First-principles data

1. La2HgO4 (C2/m), ion: Cu, by: interstitial, charge: 0, directions: 1: a learned potential (on structures that it relaxed and DFT didn't) MLIP-predicted migration energy of interstitial Cu along the most favorable pathway (charge state q = 0) 1.63 eV